DFT results

Compound; Space group; System; Theory; Remark; E_surf [J/m²]
Hg2AsI; R3m; (11-20) surface, 8.9 Å film; r2SCAN; doubtful: it includes the strain energy of another functional's geometry; 0.07
Ni-Al compound NiAl; P2₁3; (001) surface, slab thickness = 11.6 Å; PET-OMat-S (machine-learned potential); -; 1.87
InBi; P4/nmm; (100) surface, 12.2 Å film; PBE; doubtful: it includes the strain energy of another functional's geometry; 0.37
Heusler Co₂MnSi; -; (110) surface, slab thickness = 5.8 Å; MACE-MPA-0 (machine-learned potential); -; 1.94
Cs2SnI6; Fm-3m; (111) surface, 7.0 Å film; r2SCAN; doubtful: it includes the strain energy of another functional's geometry; 0.06
LiPN₂; I4̄2d; (110) surface, slab thickness = 9.7 Å; PBE+D3(BJ); doubtful: it includes the strain energy of another functional's geometry; 2.37
FeB-type PtY; Pnma; (010) surface, slab thickness = 4.5 Å; r2SCAN+rVV10; doubtful: it includes the strain energy of another functional's geometry; 1.62
manganese platinum antimonide MnPtSb; F4̄3m; (110) surface, slab thickness = 11.0 Å; BLYP; doubtful: it includes the strain energy of another functional's geometry; 0.61
yttrium scandium indium nitride Y₂ScInN₄; R3m; (112̄0) surface, slab thickness = 6.7 Å; LDA; doubtful: it includes the strain energy of another functional's geometry; 2.29
Ag2NiSn; Pmn21; (100) surface, 9.1 Å film; r2SCAN; doubtful: it includes the strain energy of another functional's geometry; 0.79
VNbS4; Cmmm; (100) surface, 16.4 Å film; PBE; doubtful: it includes the strain energy of another functional's geometry; 0.29
scandium oxide Sc₂O₃; C2/m; (100) surface, slab thickness = 22.6 Å; rigid-ion Morse (force field); -; 1.71
B1 PbS; -; (001) surface, slab thickness = 8.9 Å; PET-OMat-S (machine-learned potential); -; 0.24
3R-CaSi₂; R3̄m; (101̄1) surface, slab thickness = 9.7 Å; SevenNet-0 (machine-learned potential); -; 0.72
Ru-Co-Pt-Al compound Ru₂CoPtAl₄; P4/mmm; (110) surface, slab thickness = 6.3 Å; PET-OMat-S (machine-learned potential); -; 1.86
scandium aluminum nitride Sc₃Al₂N₅; I4/mmm; (110) surface, slab thickness = 6.5 Å; SevenNet-0 (machine-learned potential); -; 0.91